First-principles data

When PaLiRbTe4 (P2_1/m, no. 11) is calculated with r²SCAN+rVV10, the calculated electronic band gap is 0.00 eV.
When SnAuSe4 (C2/m, no. 12) is calculated with r²SCAN+rVV10, the calculated electronic band gap is 0.00 eV.